Computed values

Q: What does r2SCAN give for CuAlTe2 (copper aluminum ditelluride) (space group P-4m2)?
A: The ion-clamped dielectric constant (r²SCAN) is 8.51.

Q: What does HSE06 give for Ga2GeO5 (space group Pnnm)?
A: The calculated minimum direct band gap is 4.48 eV.

Task: estimate the r2SCAN result for the (100) surface plane of ZrO (zirconium monoxide) (space group Pm-3m).
Answer: surface energy σ 1.28 J/m^2

Q: What does r2SCAN give for Sm5Ir3 (space group P4/ncc)?
A: The transport spin polarization (negative if minority spins dominate) is 0.00 %, the smallest principal plasma frequency is 1.52 eV, the maximum plasma frequency over all directions is 1.70 eV, the ρλ product is 40.4 10⁻¹⁶ Ω m², the ρλ figure of merit along the optimum axis is 37.5 10⁻¹⁶ Ω m² and the ρλ along the worst axis is 42.0 10⁻¹⁶ Ω m².

Q: What does r2SCAN+U+rVV10 give for Cu2O3Sr (space group Cmmm)?
A: The highest magnetic moment on any atom is 0.59 Bohr magnetons, the saturation magnetisation μ_0M_s is 0.00 T and the FM stabilisation energy against the most favourable competing order is -168 meV per magnetic atom.

Task: estimate the HSE06 result for Lu3Al(TeO6)(BO3)2 (space group R3).
Answer: calculated minimum direct band gap 6.06 eV, calculated Eg (with SOC) 5.70 eV, density ρ 6.82 g/cm^3 and E_hull (compound itself excluded from the hull) 10 meV per atom

Q: What does r2SCAN, from the Fermi surface give for CIn2Nb2S2 (space group R-3m)?
A: The average plasma frequency is 5.24 eV.

Q: What does r2SCAN+rVV10 give for the (10-1) surface of NF3 (space group P-1)?
A: The surface energy σ is 0.09 J/m^2.

Q: What does r2SCAN+rVV10 give for α-Bi2O2(SeO3) (space group Aem2)?
A: The bulk elastic modulus is 51 GPa.

Task: estimate the r2SCAN result for GaLaN2 (space group I-42d).
Answer: shear modulus μ 53 GPa and tensile modulus 139 GPa

Task: estimate the r2SCAN+rVV10 result for AsP2Ru3Ti3 (space group Pnma).
Answer: formation energy -1.01 eV/atom

Q: What does r2SCAN give for Co4Fe4Ga2TiZn (space group I-4m2)?
A: The formation energy is -0.15 eV/atom.

Task: estimate the r2SCAN+rVV10 result for Ba2BiCdO6 (space group Fm-3m).
Answer: density ρ 7.55 g/cm^3, E_hull (compound itself excluded from the hull) 64 meV per atom, E_coh 4.45 eV/atom and N(EF) 0.30 per eV per atom

Task: estimate the r2SCAN+U result for BaNiO4Ra2 (space group P4/nmm).
Answer: density ρ 7.74 g/cm^3 and E_hull (compound itself excluded from the hull) 14 meV per atom

Task: estimate the r2SCAN+rVV10 result for AlCuMg2Te4 (space group I-42m).
Answer: shear modulus μ 18 GPa and tensile modulus 47 GPa

Q: What does r2SCAN give for TiB4 (space group Immm)?
A: The density ρ is 3.53 g/cm^3, the E_hull (compound itself excluded from the hull) is 408 meV per atom, the E_coh is 6.15 eV/atom and the N(EF) is 0.20 per eV per atom.

Q: What does r2SCAN+U give for Ni4O9V2 (space group P-3c1)?
A: The average volume per atom is 9.7 Å³ per atom.

Q: What does r2SCAN+rVV10 give for Mg5Pt5Sb (space group P3m1)?
A: The formation energy is -0.79 eV/atom.

Task: estimate the r2SCAN's bands fitted to HSE06's (with spin-orbit coupling) result for HgAsP (space group C2221) (temperature: 600, bands: hse06, carriers: holes, doping: 19).
Answer: HSE06 band gap of the underlying bands, including spin–orbit coupling 0.93 eV

Experimentally, BeSe (F-43m) has a band gap of 4.0 eV.
Task: estimate the HSE06 result for wurtzite beryllium selenide (space group P63mc).
Answer: calculated bandgap 4.14 eV

Task: estimate the r2SCAN+rVV10 result for NbSbO4 (space group Pna21).
Answer: formation energy -2.35 eV/atom

Task: estimate the an optimally tuned hybrid with spin-orbit coupling result for AsGeIrPtS2 (space group Pc).
Answer: calculated bandgap 1.47 eV

Task: estimate the LDA result for ReRhTa2 (space group Fm-3m).
Answer: bulk elastic modulus 289 GPa

Q: What does HSE06 give for Al4Li2N8NbV (space group P21)?
A: The calculated minimum direct band gap is 3.05 eV.

Task: estimate the r2SCAN result for T2-Al2C2Mg (space group P-3m1).
Answer: formation energy -0.19 eV/atom

Task: estimate the r2SCAN+U result for CuF6Ni (space group P-1).
Answer: shear modulus μ 34 GPa and tensile modulus 85 GPa

Q: What does HSE06 give for Li2O12Ra2S3 (space group P213)?
A: The calculated bandgap is 7.30 eV.

Q: What does r2SCAN+rVV10 give for BiCuTe (space group Pnma)?
A: The bulk elastic modulus is 45 GPa.

Task: estimate the Boltzmann equation in PET-MAD, on a structure that the potential relaxed and DFT didn't result for AlB2LuO6 (space group R-3) (temperature: 300).
Answer: average phonon thermal conductivity at 300 K from Boltzmann transport with an ML potential 11.26 W/(m·K), lattice thermal conductivity (LTC) along the highest-LTC direction, MLFF-based BTE, 300 K 11.30 W/(m·K), smallest principal value of the MLIP-based BTE lattice thermal conductivity tensor at 300 K 11.19 W/(m·K), κL anisotropy (max/min) at 300 K from the phonon BTE with an ML potential 1.01, κL,avg (300 K, isotopically pure, BTE, MLIP) 11.35 W/(m·K) and mean relative phonon linewidth at 300 K (BTE, machine-learning potential) 1.21 %

Q: What does r2SCAN give for BiV6 (space group P4/nmm)?
A: The net magnetic moment μ is 0.00 μB per atom.

Q: What does HSE06 give for Al2Ge4O9 (space group R3)?
A: The calculated minimum direct band gap is 4.49 eV, the density ρ is 4.12 g/cm^3 and the E_hull (compound itself excluded from the hull) is 45 meV per atom.

Task: estimate the r2SCAN result for B6Sc2Zn (space group Cmmm).
Answer: shear modulus μ 152 GPa and tensile modulus 359 GPa